DFT results

Crystal & Symmetry & Case & Functional & Remark & Result \\
\hline
W2F5 & Imma & - & PBEsol & doubtful: a missing or small moment may come from starting with too little spin, or none & average DOS within approximately ±0.4 eV of the Fermi level 0.860 states/eV per atom \\
CuRh2O4 & Fd-3m & at 6 GPa & PW91+U & doubtful: the average over energy may be far from the value at the Fermi level itself, and can even change the other way & average DOS within approximately ±0.4 eV of the Fermi level 0.630 states/eV per atom; spin polarisation near the Fermi level -29.63 % \\
CaHf2W2S6 & P4/mmm & - & PBEsol & - & average DOS within approximately ±0.4 eV of the Fermi level 0.320 states/eV per atom \\
Ba$_2$YCu$_3$O$_8$ & P4/mmm & -3% biaxial strain in the (001) plane & PBEsol & doubtful & average DOS within approximately ±0.4 eV of the Fermi level 0.474 states/eV per atom \\
FeCoNi$_2$ & Pmm2 & +0.8% biaxial strain in the (010) plane & PBEsol & - & average DOS within approximately ±0.4 eV of the Fermi level 0.850 states/eV per atom; spin polarisation near the Fermi level -48.80 %; highest spin moment of any atom 2.760 μB; average in-plane stress (σ$_{xx}$ + σ$_{yy}$)/2 (tensile > 0) 2.274 GPa \\
Fe$_5$CoTe$_6$ & P$\bar{3}$m1 & - & r2SCAN & - & average DOS within approximately ±0.4 eV of the Fermi level 0.869 states/eV per atom; spin polarisation near the Fermi level -48.18 %; highest spin moment of any atom 2.588 μB \\
Si$_2$CGe & P3m1 & +0.5% biaxial strain in the (0001) plane & PBEsol & - & average DOS within approximately ±0.4 eV of the Fermi level 0.186 states/eV per atom; strain energy per atom 0.402 meV atom⁻¹; average in-plane stress (σ$_{xx}$ + σ$_{yy}$)/2 (tensile > 0) 1.082 GPa \\
ordered Ta$_{2.5}$Nb$_{2.5}$Ge$_3$ & Cm & - & PBE & - & average DOS within approximately ±0.4 eV of the Fermi level 0.392 states/eV per atom \\
AlZrTaC$_3$ & C2/m & - & PBEsol & - & average DOS within approximately ±0.4 eV of the Fermi level 0.220 states/eV per atom \\
ordered W$_{0.125}$Mo$_{0.875}$N & P3m1 & -3% biaxial strain in the (0001) plane & AM05 & - & average DOS within approximately ±0.4 eV of the Fermi level 0.452 states/eV per atom \\
Pt₁₀HgPbSi₂ & Pmmm & -0.5% (100) biaxial strain & LDA & - & average DOS within approximately ±0.4 eV of the Fermi level 0.435 states/eV per atom \\
Th$_2$MnN$_3$ & C2/m & - & r2SCAN+rVV10 & - & average DOS within approximately ±0.4 eV of the Fermi level 0.355 states/eV per atom; highest spin moment of any atom 2.416 μB \\
ordered PdSi$_{0.25}$Ge$_{0.75}$ & P2$_1$/m & at 9 GPa & PBEsol & - & average DOS within approximately ±0.4 eV of the Fermi level 0.262 states/eV per atom \\
TaSnPt$_2$Te$_8$ & P2/m & - & LDA & - & average DOS within approximately ±0.4 eV of the Fermi level 0.576 states/eV per atom \\
ordered Sn$_{0.25}$Si$_{1.25}$Ge$_{0.5}$C & P3m1 & -1.5% biaxial strain in the (10-10) plane & PBE & - & average DOS within approximately ±0.4 eV of the Fermi level 0.144 states/eV per atom; average in-plane stress (σ$_{xx}$ + σ$_{yy}$)/2 (tensile > 0) -4.287 GPa \\
CrMo$_2$N$_3$ & P$\bar{3}$m1 & - & PBEsol & - & average DOS within approximately ±0.4 eV of the Fermi level 0.603 states/eV per atom \\
SnFe3Ge2 & P-6m2 & no spin & PBE & doubtful & average DOS within approximately ±0.4 eV of the Fermi level 1.674 states/eV per atom \\
Ga3B3N5Sb & P3m1 & - & r2SCAN & doubtful & average DOS within approximately ±0.4 eV of the Fermi level 0.218 states/eV per atom \\
W$_6$Cr$_7$ & R$\bar{3}$m & -0.75% biaxial strain in the (0001) plane & PBE & doubtful: the average over energy may be far from the value at the Fermi level itself, and can even change the other way & average DOS within approximately ±0.4 eV of the Fermi level 1.054 states/eV per atom \\
Zr4Ni3P8 & P-4m2 & - & PBEsol & - & average DOS within approximately ±0.4 eV of the Fermi level 0.389 states/eV per atom \\
GeGa$_2$Sb$_2$Te$_7$ & P$\bar{3}$m1 & - & rev-vdW-DF2 & doubtful & average DOS within approximately ±0.4 eV of the Fermi level 0.301 states/eV per atom \\
ordered NiGe$_{0.25}$Si$_{0.75}$ & Pmc2$_1$ & - & PBE & - & average DOS within approximately ±0.4 eV of the Fermi level 0.278 states/eV per atom \\
Nb$_8$C$_3$N$_5$ & Amm2 & +2.25% uniaxial strain along [010] & AM05 & - & average DOS within approximately ±0.4 eV of the Fermi level 0.435 states/eV per atom \\
Ga$_5$AlP$_3$Sb$_3$ & R3 & on the lattice of Ga5AlAs3Sb3 & PBE & - & average DOS within approximately ±0.4 eV of the Fermi level 0.074 states/eV per atom \\